[HSE06 on r2SCAN+rVV10 geometries] zinc blende ZnO with Mg on 75% of the cation sites, stress-free, one quasi-random Mg36Zn12O48 cell (remark: not checked against measurements): ΔE_VBM with respect to the wurtzite phase (aligned at anion sites) = -0.08 eV, ΔCBM vs. wurtzite, anion alignment = -0.15 eV